Relaxed structures from a DFT study of cleavage through a sheet of interstitial O in the (111) plane of Rh (Fm-3m); 4.0 O per nm² or 1 per 4 primitive cells of the plane, neutral cell, cut between atomic planes 2.19 Å apart

They can include metastable forms, forms that only their symmetry keeps from distorting, and reference structures, such as a clean host or a free molecule. Many lattices were held, and may come from another functional. Learned potentials proposed many of the starting structures, and made any amorphous part.

A slab (1 O and 28 Rh atoms), relaxed in r2SCAN with the first 4 atoms held:
29
Lattice="5.3743 0 0 2.6871 4.6543 0 0 0 25.7" pbc="T T F"
Rh 1.344 0.776 12.832
Rh 4.031 0.776 12.832
Rh 2.687 3.103 12.832
Rh 5.374 3.103 12.832
Rh 1.344 0.777 6.3
Rh 4.031 0.776 6.306
Rh 2.686 3.102 6.3
Rh 5.375 3.102 6.3
Rh 2.686 1.552 8.446
Rh 5.375 1.552 8.446
Rh 4.031 3.878 8.446
Rh 6.718 3.877 8.446
Rh 2.688 0 10.623
Rh 5.373 0 10.623
Rh 1.344 2.327 10.618
Rh 4.031 2.326 10.623
Rh 2.688 1.551 15.032
Rh 5.374 1.551 15.032
Rh 6.718 3.879 15.032
Rh 4.031 3.878 15.056
Rh 0.001 0 17.219
Rh 2.687 0 17.219
Rh 1.344 2.327 17.175
Rh 4.031 2.328 17.219
Rh 4.031 0.776 19.332
Rh 1.344 0.734 19.457
Rh 2.723 3.124 19.457
Rh 5.338 3.124 19.457
O 1.344 2.327 20.628

A slab (1 O and 28 Rh atoms), relaxed in r2SCAN with the first 4 atoms held:
29
Lattice="5.3743 0 0 2.6871 4.6543 0 0 0 25.7" pbc="T T F"
Rh 1.343 0.775 12.832
Rh 4.03 0.775 12.832
Rh 2.687 3.102 12.832
Rh 5.374 3.102 12.832
Rh 1.338 0.776 6.297
Rh 4.028 0.776 6.297
Rh 2.683 3.106 6.297
Rh 5.371 3.103 6.302
Rh 2.684 1.552 8.439
Rh 5.371 1.553 8.445
Rh 4.028 3.878 8.444
Rh 6.714 3.878 8.445
Rh 5.373 0 10.613
Rh 4.029 2.327 10.625
Rh 6.716 2.327 10.624
Rh 5.373 4.654 10.625
Rh 2.687 1.55 15.042
Rh 5.374 1.552 15.038
Rh 4.033 3.876 15.039
Rh 6.716 3.876 15.038
Rh 1.344 2.325 17.203
Rh 4.033 2.326 17.204
Rh 2.689 4.652 17.243
Rh 5.376 4.651 17.204
Rh 5.378 3.099 19.358
Rh 1.311 0.752 19.453
Rh 4.07 0.752 19.451
Rh 2.691 3.141 19.453
O 2.689 1.549 20.637

A periodic cell of the crystal with a sheet of the guest (Rh28O), relaxed in r2SCAN:
{"group": "R-3m", "cell": {"a": 5.374, "c": 47.145}, "sites": [["O", "3a", 0, 0, 0], ["Rh", "3b", 0, 0, 0.5], ["Rh", "6c", 0, 0, 0.074], ["Rh", "6c", 0, 0, 0.2131], ["Rh", "6c", 0, 0, 0.3563], ["Rh", "9d", 0, 0.5, 0.5], ["Rh", "18h", 0.0006, 0.5003, 0.2134], ["Rh", "18h", 0.0022, 0.5011, 0.0736], ["Rh", "18h", 0.0136, 0.5068, 0.3609]]}

A periodic cell of the crystal with a sheet of the guest (Rh28O), relaxed in r2SCAN:
{"group": "R3m", "cell": {"a": 5.374, "c": 47.192}, "sites": [["O", "3a", 0, 0, 0.8399], ["Rh", "3a", 0, 0, 0.0932], ["Rh", "3a", 0, 0, 0.2395], ["Rh", "3a", 0, 0, 0.3775], ["Rh", "3a", 0, 0, 0.5219], ["Rh", "3a", 0, 0, 0.6652], ["Rh", "3a", 0, 0, 0.7998], ["Rh", "3a", 0, 0, 0.9515], ["Rh", "9b", 0.0002, 0.5001, 0.8069], ["Rh", "9b", 0.0012, 0.5006, 0.2383], ["Rh", "9b", 0.0013, 0.5006, 0.6649], ["Rh", "9b", 0.0065, 0.5033, 0.0909], ["Rh", "9b", 0.1671, 0.3342, 0.2851], ["Rh", "9b", 0.1672, 0.3344, 0.7118], ["Rh", "9b", 0.1807, 0.3615, 0.8589]]}
